Computed values

crystal & space group & theory & remark & E_form [eV atom⁻¹] \\
\hline
Ba4Sn2Sb5 & P2/m, No. 10 & DFT-PBEsol & - & -0.76 \\
Co3Zn & R-3m, No. 166 & DFT (LDA) & - & 0.03 \\
KAcCl4 & Fd-3m, No. 227 & DFT-PBEsol & - & -2.33 \\
CoCu & C2, No. 5 & rSCAN & doubtful: it includes the strain energy of another functional's geometry & 0.13 \\